Computed values

Tl2Au2Se3S (Amm2) by DFT-r2SCAN => atomic volume 27.1 Å³ per atom
Pb4CGe3 (Amm2) by DFT-PBEsol (remark: doubtful) => D(E) averaged from about 0.2 eV below to about 0.2 eV above EF 0.351 states/eV per atom
barium aluminum indium germanide BaAlIn2Ge (Imm2) by DFT-HSE06 => ΘD (elastic) 214.2 K
TiSnS2Te2 (P3m1) by HSE06+D3(BJ) => lowest zone-center optical phonon frequency (negative if imaginary) 28.92 cm^-1